Simulation summary

Q: What does DFT-r2SCAN give for the Σ75 52.2° asymmetric (3 4̄ 0)/(2 1̄1 10) GB in fcc Ir with segregated Cl (lowest arrangement found, 3.61 solute atoms per nm²) (remark: the solute changed the boundary's structure; a lower structure may exist)?
A: The minimum Cl-Ir distance is 2.28 Å, the avg. Bader charge (Cl solutes) is -0.35 e and the average Voronoi volume per Cl solute atom is 18.9 Å^3.